Computed values

1. Nb2PtGa3 in P63/mmc, neutral vacant Nb site (VNb), 36-atom cell, μi = μi(pure element): AM05 (remark: doubtful: it includes the strain energy of another functional's geometry) E_form 3.14 eV
2. elpasolite Cs2NaYbCl6, Ca on the Na site (CaNa), 1 out of 4: r2SCAN substitution energy E_sub 1.10 eV
3. Sc4CP2 in Pbam, (010) slab, film 15.5 angstroms in thickness: r2SCAN surface energy per unit area 1.70 J m⁻²
4. Cu2BiF8 in C2/m: r2SCAN+D3(BJ) calculated bandgap energy 0.00 eV
5. RhPd2Cu5 in I4/mmm: PET-MAD-S 1.6 (machine-learned potential) (remark: without LO-TO splitting) highest optical phonon frequency at Γ 243 cm-1
6. Ag2In2STe2Se in C2: vdW-DF2 arithmetic mean of the Voigt and Reuss shear moduli 10.39 GPa, Hill-averaged Young's modulus 28.20 GPa, highest Γ-point phonon frequency of the simulation cell 241.3 cm-1, ν_VRH 0.357, aggregate compressional wave velocity VP 3.054 km s⁻¹, polycrystalline shear wave velocity 1.441 km s⁻¹
7. MgAl2O4 (magnesium aluminate) in I41/amd, Pd on the Mg site (PdMg), 1 out of 4: PBEsol net μ_spin per cell 1.999 Bohr magnetons, largest local spin magnetic moment μ_spin 1.228 Bohr magnetons
8. HfZr3Co4Ni4Zn4 in P-43m: LDA DOS within ~0.4 eV of EF 0.739 states/eV per atom
9. Ca2PdAl3 in P63/mmc, Sr on the Ca site (SrCa), 1 out of 12: LDA (remark: doubtful: it includes the strain energy of another functional's geometry) substitution energy E_sub 0.50 eV
10. Ir2PdSn4 in R-3m, Cd on the Sn site (CdSn) (6-fold site), 1 out of 16: HSE06 DOS within ~0.4 eV of EF 0.355 states/eV per atom
11. Ba2HgS3 in Pnma, neutral vacant S site (VS) (site 3 of 3), 48-atom cell, μi = μi(pure element): HSE06 E_form 1.79 eV
12. MgLaPt2Al2 in P-3m1, Mn substituting for Mg, 1 in 6: PBEsol substitution energy E_sub 0.62 eV
13. FeNb2Te3S3 in Cm: r2SCAN+rVV10 calculated bandgap energy 0.00 eV
14. Mg4ScRh5 in P4/mmm: HSE06 DOS within ~0.4 eV of EF 0.339 states/eV per atom
15. HfN in P63/mmc, (10-10) surface, 10.8 Å film: HISS (remark: doubtful: it includes the strain energy of another functional's geometry) surface energy per unit area 2.24 J m⁻²
16. CoPtNi3 in R3m, (11-20) slab, film 6.4 angstroms in thickness: HSE06 DOS within ~0.2 eV of EF 0.213 states/eV per atom, spin polarisation in the vicinity of the Fermi level 21.44 %, largest local spin magnetic moment μ_spin 2.221 Bohr magnetons
17. K2PbSn2Se4 in C2/m, (010) slab, film 4.2 angstroms in thickness: LDA CBM depth below vacuum 3.50 eV
18. TiMnFe4 in F-43m, neutral vacant Fe site (VFe), calculated in a cell of 24 atoms: PBEsol (remark: doubtful) average outward relaxation of the first-neighbor shell around the defect -0.078 angstrom, greatest distance moved by any host atom 0.082 angstrom
19. La2YScO6 in R3, Ba substituting for La (site 2 of 2), 1 in 6: PBEsol net μ_spin per cell 0.975 Bohr magnetons, largest local spin magnetic moment μ_spin 0.144 Bohr magnetons
20. NbMo2ReS8 in Pmm2: optB88-vdW DOS within ~0.4 eV of EF 0.402 states/eV per atom
21. Ca6Sn2O in Fm-3m, neutral vacant Sn site (VSn), calculated in a cell of 36 atoms: r2SCAN+D3(BJ) (remark: doubtful: the moment doesn't fit the electron count, so bands are partly filled on this k-mesh) net μ_spin per cell 1.5 Bohr magnetons, largest local spin magnetic moment μ_spin 0.021 Bohr magnetons
22. Mg3La4Ag in P4/mmm, neutral vacant Ag site (VAg), calculated in a cell of 32 atoms: r2SCAN average outward relaxation of the first-neighbor shell around the defect -0.036 angstrom, greatest distance moved by any host atom 0.097 angstrom
23. LaAg3Zn2 in P6/mmm, neutral vacant Ag site (VAg), calculated in a cell of 36 atoms: r2SCAN DOS within ~0.4 eV of EF 0.544 states/eV per atom
24. MgCu2SiSTe3 in Cm: BEEF-vdW effective mass of electrons 0.14 m0